First-principles data

[Ni(NH3)3(OH)(H2O)2]⁺ in aqueous solution, octahedral triplet, two unpaired electrons
functional: ωB97M-V/SMD//B3LYP-D4 with no outer waters
lowest Wiberg bond order from Ni to ammonia: 0.22
highest Wiberg bond order from Ni to ammonia: 0.23
Wiberg bond order from Ni to hydroxide: 0.22
Wiberg bond order from Ni to water: 0.11